Calculated properties

Compound  Space group  System  Functional  Result
ordered Nb<sub>3</sub>In<sub>0.5</sub>Ga<sub>0.5</sub>  Pm-3  -  PBEsol+DMFT  largest local d moment surviving at long times in the paramagnet 0.188 μB; maximum short-time (τ = 0) d-shell moment 1.746 μB; quasiparticle mass enhancement 1.143
Mn<sub>23</sub>C<sub>6</sub>  Fm-3m  Re dopant on a Mn site (ReMn) (12-fold site), 1 in 23  PBEsol+DMFT  largest local d moment surviving at long times in the paramagnet 1.270 μB; maximum short-time (τ = 0) d-shell moment 2.478 μB
TaCo<sub>2</sub>  Fd-3m  -  PBEsol+DMFT  largest local d moment surviving at long times in the paramagnet 0.237 μB; maximum short-time (τ = 0) d-shell moment 1.477 μB
orthorhombic MnNiGe  Pnma  neutral Ni vacancy (VNi), 24-atom cell  PBEsol+DMFT  largest local d moment surviving at long times in the paramagnet 3.332 μB; maximum short-time (τ = 0) d-shell moment 3.529 μB
MnIr<sub>5</sub>  P2/m  -  PBEsol+DMFT  largest local d moment surviving at long times in the paramagnet 2.333 μB; maximum short-time (τ = 0) d-shell moment 2.916 μB
Ti<sub>3</sub>Co<sub>3</sub>Ni<sub>2</sub>Al<sub>2</sub>  C2/m  -  PBEsol+DMFT  largest local d moment surviving at long times in the paramagnet 0.289 μB; maximum short-time (τ = 0) d-shell moment 1.606 μB; quasiparticle mass enhancement 1.370
CoHfF<sub>6</sub>  Fm-3m  Fe dopant on a Co site (FeCo), 1 in 4  PBEsol+DMFT  largest local d moment surviving at long times in the paramagnet 3.899 μB; maximum short-time (τ = 0) d-shell moment 3.912 μB
Ta<sub>3</sub>W<sub>4</sub>Mo  P4/mmm  Bi dopant on a Ta site (BiTa) (site 2 of 2), 1 in 12  PBEsol+DMFT  largest local d moment surviving at long times in the paramagnet 0.075 μB; maximum short-time (τ = 0) d-shell moment 1.716 μB